Calculated properties

* PbF2(s) (space group Fm-3m), etch reaction PbF2(s) + 2 HCl(g) → PbCl2(g) + 2 HF(g): HSE06-D3(BJ)//r2SCAN+rVV10 (remark: only r2SCAN+rVV10 has a lab check's verdict) ΔE_overall per atom removed 1.45 eV
* a-InGaZnO (In:Ga:Zn = 1:2:1), Zn atom (bonded to 3 O; to 4 O without the defect; 3.24 Å from the defect) at an O vacancy (charge +2; the missing O was bonded to 2 Ga and 1 Zn; nearest metals Ga at 1.9 Å, Zn at 2.3 Å, Ga at 2.6 Å, Zn at 3.2 Å and Zn at 3.2 Å): DFT-r2SCAN (remark: not checked against measurements; a learned potential made the glass; without the cell's charged background, about 0.2 eV higher per unit of positive charge; with the core hole its sign may differ) initial-state Zn 1s core-level shift (CLS) from the mean Zn binding energy in the defect-free film 0.80 eV, initial-state contribution to the Zn 1s binding energy shift, referenced to the same atom with no defect present 0.58 eV
* gaseous Hf(CF3)(NMe2)3, name: tris(dimethylamido)(trifluoromethyl)hafnium: binary-encounter-Bethe (BEB) theory on Hartree-Fock orbitals with an ωB97M-V threshold (remark: not checked against measurements) total ionization cross section at an incident electron energy of 10 eV 0.608 Å², total ionization cross section at an incident electron energy of 12 eV 1.58 Å², total ionization cross section at an incident electron energy of 15 eV 3.55 Å², total ionization cross section at an incident electron energy of 20 eV 9.02 Å², total ionization cross section at an incident electron energy of 30 eV 18.7 Å², total ionization cross section at an incident electron energy of 50 eV 27.6 Å²
* amorphous Ga-Zn oxide (Ga:Zn = 1:5), Zn atom (neighbours O at 1.92, 1.97 and 1.98 Å; H at 1.66 Å; nearest metal Zn at 2.52 Å; 1.66 Å from the defect) at interstitial H (charge -1; as H on metal; nearest metals Zn at 1.7 Å, Zn at 1.7 Å, Ga at 2.9 Å, Zn at 3.2 Å and Zn at 3.2 Å): HSE06 on r2SCAN geometries (remark: such values missed their lab check; a learned potential made the glass; usually not the lowest form at this charge) C_Q(⁶⁷Zn) -15.7 MHz, electric field gradient asymmetry parameter 0.78
* amorphous GaZnO_x (Ga/Zn = 1/2), Zn atom (with a share of the trapped electrons; neighbours O at 1.99, 1.99 and 2.02 Å; nearest metal Zn at 2.43 Å; 1.76 Å from the defect) at an O vacancy holding one H (charge -1; as H on metal; the missing O was bonded to 4 Zn; nearest metals Zn at 1.8 Å, Zn at 1.8 Å, Zn at 2.0 Å, Zn at 2.2 Å and Ga at 3.1 Å): r2SCAN ΔSCF (remark: not checked against measurements; a learned potential made the glass; it may ionize in a larger cell; metals trap two of the electrons, and in HSE06 such forms are almost never as stable as charge +1; without the cell's charged background, about 0.2 eV higher per unit of positive charge) Zn 2p chemical shift in binding energy, referenced to the average of all Zn sites in the defect-free film -0.58 eV
* CHOH adsorbed on tetragonal MoSi2(110) with mixed Mo/Si termination: rev-vdW-DF2 Bader charge on the adsorbate (net) -1.30 e, work-function difference between the surface with and without the adsorbate, one adsorbate per 1.25 nm² -0.30 eV, highest harmonic vibrational frequency of the adsorbate 3549 cm-1
* pristine (110) surface of rutile TiO2, ordered monolayer of the carboxylic acid C12H24O3 (R-COOH → RCOO* + H*, R = 11-hydroxyundecyl, H* on a surface anion), 5.23 molecules/nm², 2 per cell: rev-vdW-DF2 (remark: this kind of calculation missed its lab check; sensitive to the slab's thickness; not every molecule is bonded to the surface; protons moved, so the layer isn't quite the equation's product) molecular layer thickness, taken as the vertical distance from the uncoated surface's top atom to the layer's top atom, H not counted 15.5 Å
* reaction Si(OSiH3)3-OH + HO2⁻ (aq, Si-O cleavage, anion O-O bond kept, SiO2 cluster model), 3 additional explicit water molecules, 1 M etchant, associative mechanism: ωB97M-V/SMD//B3LYP-D4 (remark: this method missed its lab check; the change with temperature is unreliable) common logarithm of the transition-state theory (TST) rate per bond per second in 1 molar etchant at 80 °C 2.6
* rhombohedral LaAlO3, substitutional Rh impurity at the Al site: DD-RSH-CAM E_ZPL (electron capture, initial charge +1) 4.49 eV, E_rel (e⁻ capture at q = +1) 0.95 eV, average phonon energy for electron capture in charge state +1 85 meV, HR factor S, lower limit (e⁻ capture, charge state +1) 11.2, classical CC-diagram barrier to nonradiative electron trapping by a defect of charge +1 3.28 eV, Eem (radiative e⁻ capture, initial charge +1) 3.53 eV
* diffusion of the pair of substitutional Ru and a vacancy on Al sites along the coincidence interface of Al3Sc(111) with O-terminated α-quartz SiO2(0001), 3:4 surface unit cells, twist angle 30°, in-plane strain in SiO2 of 1.7% and 1.7%: RPBE (remark: the same calculation in r2SCAN missed its lab check; an idealized interface; a lower structure may exist) migration barrier Em, [10-1] direction 2.02 eV, migration barrier Em, [-12-1] direction 2.02 eV, migration barrier along the easiest direction, referenced to bulk 0.19 eV, migration barrier in the easiest direction minus the bulk's, plus the segregation energy -2.10 eV
* F/Si(100)-(2×1) (two F per dimer, one on each atom), one impact of a neutral 75 eV Ar atom, θ = 0°, impact point 0.1 Å from the topmost atom, F, trajectory 0.11 Å from F sitting 1.5 Å above the top and 0.60 Å from top-level Si, T = 0 K, depth measured downward from the host's top atom, negative above it: r2SCAN molecular dynamics (remark: one trajectory, not a mean) net potential-energy increase ΔEp after 29.7 fs 6.62 eV, net potential-energy increase ΔEp after 46.6 fs 23.41 eV, net potential-energy increase ΔEp after 103.6 fs 43.09 eV, net potential-energy increase ΔEp after 214.6 fs 43.15 eV, net potential-energy increase ΔEp after 337.6 fs 37.49 eV, net potential-energy increase ΔEp after 409.6 fs 32.59 eV
* HfZrO4 (space group Pc), Sc on Hf's site next to a vacancy of O, polar orthorhombic phase, Hf and Zr in alternate (001) planes, charge 0, spin 1/2, on the O site with 2 Hf and 1 Zr at a mean 2.11 Å, about C1 symmetry, nucleus: Sc with 6 O at 2.11 to 2.29 Å, part of the defect, 3.91 Å from the atom with the most spin: DFT-HSE06 (remark: not checked against measurements) ⁴⁵Sc quadrupolar coupling constant CQ -24.9 MHz, asymmetry parameter η 0.59
* SnF4(001), reaction Sn* + 4 F* + 2 NH3(g) → Sn vacancy + SnF4(NH3)2(g) at a top Sn atom (originally bonded to 6 F), 1.65 nm² cell: HSE06-D3(BJ)//r2SCAN+rVV10 (remark: not checked against measurements) ΔE_overall per atom removed 1.69 eV
* β-Si3N4(0001) with surface densities of 6.0 nm⁻² for OH and 6.0 nm⁻² for NH, band of the bend of NH bonded to two Si (the higher in wavenumber of 2 such; 2 modes per cell) at the reacting site before the step O-H* + HfCl4 → O-HfCl3* + HCl, slab model with a cell area of 1.5 nm²: r2SCAN+rVV10 (remark: such values missed their lab check in r2SCAN+rVV10) minimum harmonic wavenumber among the band's modes 1188 cm-1, harmonic wavenumber of the highest mode in the band 1206 cm-1, ν̃_harm (E ⊥ surface) 1205 cm-1, harmonic vibrational frequency (E ∥ surface) 1193 cm-1
* F-43m phase of BAs with Si-for-B substitution at 6.25% of the B positions (doping level 2.3×10²¹ cm⁻³), neutral dopants in a periodic supercell, undoped r2SCAN lattice parameters: DFT-r2SCAN (remark: the same calculation in HSE06 missed its lab check) relative SOC correction to m_opt for the undoped host with rigid bands at the same electron concentration n 0.0 %
* monoclinic ZrO2 (space group P2_1/c), substitutional Mn impurity at the Zr site, charge -2, spin 5/2, about C1 symmetry, nucleus: O with 3 Zr at 2.10 to 2.19 Å and 1 Mn at 2.45 Å, 2.45 Å from the atom with the most spin: DFT-HSE06 p contribution to the site's PAW-sphere spin magnetisation 0.015 electrons
* Ti(N(CH3)2)3Cp adsorbed on Si-terminated C54-TiSi2(111) precovered with 8.8 Si per nm², 1.82 nm² cell: rev-vdW-DF2 (remark: the search may have missed a lower arrangement of the layer) Bader charge on the adsorbate (net) -0.04 e, adsorbate-induced work function change -1.38 eV, highest harmonic vibrational frequency of the adsorbate 3151 cm-1
* aqueous oxidation of the Si-H bond of Si-H on the dimer of a nine-atom cage cut from Si(100) and capped with H (a cluster model of silicon) by H2O2 with NH3, nonconcerted oxidation, 3 additional explicit H₂O, 1 M preformed etchant complex: ωB97M-V/SMD//B3LYP-D4 (remark: this method missed its lab check) electronic energy of the reactant complex relative to the isolated reactants -29.3 kJ/mol, electronic energy change from the separated reactants to the first transition state (forming the Si-O bond) -0.2 kJ/mol, electronic energy ΔE of the addition intermediate referenced to the free reactants -12.8 kJ/mol, electronic energy ΔE of the product complex referenced to the free reactants -443.8 kJ/mol
* reaction Ir(EtCp)(cod)* + O* → Ir(cyclo[CCH2CH2CHCHCH2CH2CH])(EtCp)* + OH* on Ir(211), cod: 1,5-cyclooctadiene: optB88-vdW//rev-vdW-DF2 (remark: the same calculation in rev-vdW-DF2 missed its lab check; an adsorbate's ring lies on the surface, and has nearly left its metal; the barrier may be far too high, as the path may not begin at the reactant's lowest pose) barrier height from the separately adsorbed reactants 1.12 eV
* bare α-Al2O3(0001), reaction SiH2(NHtBu)2 → SiH2(NHtBu)* + NHtBu* (dissociative adsorption), computational cell spanning 1.37 nm^2: r2SCAN+rVV10 (remark: includes a rearrangement of the surface; that state lies past the path's highest saddle) ΔZPE_ads (pre-reaction state) 0.07 eV
* hexagonal MoC (space group P-6m2), solute W atoms, rich limits from the elemental reference phases or the onset of spontaneous vacancy formation, neglecting secondary compound phases: RPBE on r2SCAN geometries (remark: the same calculation in r2SCAN missed its lab check) equilibrium activation energy Q for diffusion via Mo vacancies in the Mo-rich limit, measured from its lowest-energy site 8.88 eV, activation energy for Mo-vacancy-mediated diffusion at equilibrium under C-rich conditions, referenced to the most stable site 8.51 eV
* solid Fe(C11H16BO2)(C5H5) (C11H16BO2 has SMILES CC1(C)OB([c-]2cccc2)OC1(C)C), molecular crystal, space group P21/c, 4 formula units per primitive cell: PBE0-D4//rev-vdW-DF2 (remark: the same calculation in rev-vdW-DF2 missed its lab check on differences between like compounds) electronic energy change on sublimation (no vibrational terms) 106.5 kJ/mol, estimated sublimation enthalpy ΔH_sub at 298 K (static ΔE_sub − 2RT) 101.6 kJ/mol, D4 dispersion contribution to the static sublimation energy 115.0 kJ/mol
* a-InGaZnO (In:Ga:Zn = 1:3:2), O atom (bonded to 2 Ga; 3.43 Å from the defect) at an O vacancy (charge 0; the missing O was bonded to 2 In and 1 Ga; nearest metals In at 1.3 Å, In at 1.8 Å, Ga at 2.9 Å, Zn at 3.3 Å and Zn at 3.5 Å): DFT-r2SCAN (remark: not checked against measurements; a learned potential made the glass; with the core hole its sign may differ) initial-state O 1s core-level shift (CLS) from the mean O binding energy in the defect-free film -0.34 eV, initial-state contribution to the O 1s binding energy shift, referenced to the same atom with no defect present 0.02 eV
* a-InGaZnO (In:Ga:Zn = 5:1:6), O atom (neighbours Zn at 1.98 Å (which has 3 O), Zn at 1.99 Å (4 O), Zn at 2.02 Å (4 O), In at 2.30 Å (6 O); 2.33 Å from the defect) at an O vacancy holding one H (charge +1; as H on metal; the missing O was bonded to 4 Zn; nearest metals Zn at 1.9 Å, Zn at 1.9 Å, Zn at 1.9 Å, Zn at 2.2 Å and Ga at 3.4 Å): LAK ΔSCF on r2SCAN geometries (remark: not checked against measurements; a learned potential made the glass; without the cell's charged background, about 0.2 eV higher per unit of positive charge) O 1s chemical shift in binding energy, referenced to the average of all O sites in the defect-free film 0.46 eV
* a-InGaZnO (In:Ga:Zn = 2:1:2), O atom (bonded to 1 In, 1 Ga and 1 Zn; 2.97 Å from the defect) at an O vacancy holding one H (charge +1; as H on metal; the missing O was bonded to 1 In, 1 Ga and 1 Zn; nearest metals Ga at 1.7 Å, In at 2.3 Å, Zn at 2.4 Å, In at 3.3 Å and Zn at 3.3 Å): DFT-r2SCAN (remark: such values missed their lab check; a learned potential made the glass) C_Q(¹⁷O) 4.02 MHz, electric field gradient asymmetry parameter 0.35
* InN(0001) with co-adsorbed H on surrounding sites, reaction CH3* + H* → CH2* + H2(g) (elimination from an adsorbed fragment; the group's H leaves with the other site's H) at two neighbouring top atoms (In-CH3 and In-H), θ(H) = 3/4, in-plane cell area 1.30 nm²: rev-vdW-DF2//r2SCAN+rVV10 (remark: not checked against measurements) energy change of reaction, final state = separated products 1.44 eV, ΔEr at the best site identified, products at infinite separation 1.38 eV, reaction energy to the adsorbed products, before desorption 1.34 eV, E_des (product) 0.10 eV
* orthorhombic Hf0.5Zr0.5O2 between TiN(111) electrodes with 5.6 more O per nm², added Mg atom (bonded to 5 O at 2.01 to 2.20 Å; 3.0 Å into the orthorhombic Hf0.5Zr0.5O2 from the electrode's outer plane that the polarization points towards) at Mg on Hf's site (3.0 Å into the orthorhombic Hf0.5Zr0.5O2 from the electrode's outer plane that the polarization points towards) in a stack: r2SCAN ΔSCF (remark: atoms' shifts narrowly missed their lab check; one small model of the interface; the oxide has a head-to-head domain wall; the oxide's binding energies are probably too high) Mg 2p BE (vs. EF, calibrated to one measured line) 51.59 eV
* MgZnO2, Pmc2₁ phase, with 6.25% of Zn replaced by Nb (1.3 × 10^21 cm^-3), chemically ordered alloy, periodic neutral impurities, r2SCAN lattice of the undoped host, spin-orbit coupling neglected: LAK on r2SCAN geometries (remark: not checked against measurements) VBM energy of the doped crystal relative to the pristine VBM, after alignment at the host cores -0.051 eV, VBM spectral weight 87 %, projection of the VBM state onto Nb 0.1 %, difference in valence band edge energy between spin channels (minority minus majority) 0.003 eV, ΔE_CBM (doped minus undoped, host cores aligned) -0.006 eV, unfolded spectral weight of the conduction band minimum 95 %
* Al(N(CH3)2)2(Me-amd) adsorbed on Al/Cu-terminated θ-CuAl2(101), Me-amd: N,N'-dimethylacetamidinate: r2SCAN+rVV10//rev-vdW-DF2 (remark: the same calculation in rev-vdW-DF2 missed its lab check on binding energies) harmonic free energy of adsorption at 10 Pa and 200 °C -0.67 eV, harmonic free energy of adsorption at 10 Pa and 300 °C -0.30 eV, harmonic free energy of adsorption at 10 Pa and 400 °C 0.07 eV
* reaction Rh(acac)(CO)2* + H* → Rh(CO)2* + Hacac* on Rh(100), Hacac: acetylacetone (enol), acac: acetylacetonate: rev-vdW-DF2 (remark: DFT didn't follow the whole path) Rh-O bond length in the transition state (breaking bond) 2.31 Å, d(O–H) at the transition state for the incipient bond 1.35 Å, ν_imag of the transition state (magnitude, slab frozen) 1198 cm-1, net Bader charge of the adsorbate at the transition state -0.71 e, ZPE correction to the forward barrier -0.09 eV
* oxidation of the Si-C bond in Si(OSiH3)(OH)2-CH3 (a low-k organosilicate cluster model) by HO2⁻ in aqueous solution, extra explicit H2O: 3, etchant: 1 mol/L, reaction type: multistep oxidation: ωB97M-V/SMD//B3LYP-D4 (remark: this method missed its lab check; probably too high, as this functional overestimates saddles with a long O-O bond) electronic energy of the second transition state relative to the separated reactants, C-O forms, Si-C breaks, O-O breaks and H transfer 51.9 kJ/mol
* the gas-phase ligand exchange NbF5 + SiCl(CH3)3 → NbClF4 + SiF(CH3)3: ωB97M-V//ωB97X-D3(BJ) (remark: not checked against measurements) enthalpy of the singlet transition state relative to the separated reactants at 298 K 35.7 kJ/mol